PET-OMAD-S (machine-learned potential) gives rhombohedral Mg$_{2}$Hg$_{5}$S$_{7}$ in R3m, #160 ([0001]–[1$\bar{1}$00] shear strain: +3%) (remark: without LO-TO splitting) a top optical phonon of 356 cm-1.

GGA-PBEsol gives hexagonal Nb$_{4}$B$_{2}$SnSe in P$\bar{6}$m2, #187 a bulk modulus of 172 GPa.